Q: What does r2SCAN give for the (100) surface plane of KMgO4P (Pna21)?
A: The γ_surf is 0.5 J/m^2.

Task: estimate the HSE06 result for GeHgRb2Te6Zn2 (C2/c).
Answer: calculated E_g 0.8 eV

Task: estimate the r2SCAN result for In2Se3 (Pc).
Answer: crystal density 5.66 g cm⁻³, energy relative to competing phases 19 meV per atom and cohesion energy 3.15 eV/atom
As measured, In2Se3 (P63/mmc) has a density of 5.67 g/cm³. As measured, In2Se3 (phase not stated) has a cohesive energy of 3.05 eV per atom (heats of formation).

Task: estimate the r2SCAN result for CoSbV (F-43m).
Answer: cell volume per atom 16 Å³/atom